Computed values

With PET-OMat-S (machine-learned potential), we obtain for copper indium diselenide (space group P4̄m2) (+1% axial strain in the [001] direction) an energy difference ΔE with respect to the unstrained lattice of 0.282 meV atom⁻¹ and a σ_uniaxial (tensile > 0) of 0.358 GPa.
With SevenNet-l3i5 (machine-learned potential), we obtain for PdCoFe₂ (space group P4/mmm) (-3.6% [001] uniaxial strain, lateral dimensions fixed) (remark: doubtful: it relaxed to a cell whose proportions differ from the given one's by over 8%) an energy difference ΔE with respect to the unstrained lattice of 10.07 meV atom⁻¹ and a σ_uniaxial (tensile > 0) of -6.894 GPa.
Calculations on Ba3Sn2 (space group P43212) (-1.5% uniaxial strain along [001], other dimensions held) with r2SCAN meta-GGA yield an energy difference ΔE with respect to the unstrained lattice of 1.963 meV atom⁻¹ and a σ_uniaxial (tensile > 0) of -0.897 GPa.
Calculations on Sn₂PbBaO₆ (space group Amm2) (-1% equibiaxial strain in (001)) with PET-OMAD-S+D3(BJ) (machine-learned potential) yield an energy difference ΔE with respect to the unstrained lattice of 2.617 meV atom⁻¹ and a half-trace of the in-plane stress tensor (compression negative) of -3.150 GPa.
With PBE+D3(BJ), we obtain for ordered In₀.₇₅Ga₀.₂₅Se (space group P3m1) ((112̄0) in-plane biaxial strain of +1%, no out-of-plane cell relaxation) an energy difference ΔE with respect to the unstrained lattice of 0.969 meV atom⁻¹ and a half-trace of the in-plane stress tensor (compression negative) of 0.589 GPa.
Calculations on Gd₂SiMoO₈ (space group I4̄) (+0.75% equibiaxial strain in (001)) with CHGNet 0.3.0 (machine-learned potential) yield an energy difference ΔE with respect to the unstrained lattice of 0.881 meV atom⁻¹ and a half-trace of the in-plane stress tensor (compression negative) of 1.491 GPa.
With rigid-ion Morse (force field), we obtain for rutile tin dioxide (+1.6% [001] uniaxial strain, lateral dimensions fixed) an energy difference ΔE with respect to the unstrained lattice of 3.914 meV atom⁻¹ and a σ_uniaxial (tensile > 0) of 6.447 GPa.
Calculations on Sr3Ti2SnO9 (space group P4/mmm) (+4.5% biaxial strain in the (001) plane, other dimensions held) with DFT (PBE) yield an energy difference ΔE with respect to the unstrained lattice of 52.42 meV atom⁻¹ and a half-trace of the in-plane stress tensor (compression negative) of 13.25 GPa.
With SevenNet-0 (machine-learned potential), we obtain for Si₃Ge₂Sn (space group P3m1) (-2.4% equibiaxial strain in (101̄0)) an energy difference ΔE with respect to the unstrained lattice of 8.761 meV atom⁻¹ and a half-trace of the in-plane stress tensor (compression negative) of -2.428 GPa.
Calculations on double perovskite Ba2MgWO6 (space group Fm-3m) (+1.6% biaxial strain in the (001) plane) with CHGNet 0.3.0 (machine-learned potential) yield an energy difference ΔE with respect to the unstrained lattice of 2.922 meV atom⁻¹ and a half-trace of the in-plane stress tensor (compression negative) of 2.057 GPa.
With PET-MAD-S 1.6 (machine-learned potential), we obtain for Ba2PbGeF12 (space group C2/m) (-4.5% uniaxial strain along [010], other dimensions held) an energy difference ΔE with respect to the unstrained lattice of 10.20 meV atom⁻¹ and a σ_uniaxial (tensile > 0) of -5.373 GPa.
Calculations on HfZrO4 (space group Pmmn) (-0.8% biaxial strain in the (001) plane) with DFT-LDA yield an energy difference ΔE with respect to the unstrained lattice of 2.939 meV atom⁻¹ and a half-trace of the in-plane stress tensor (compression negative) of -5.179 GPa.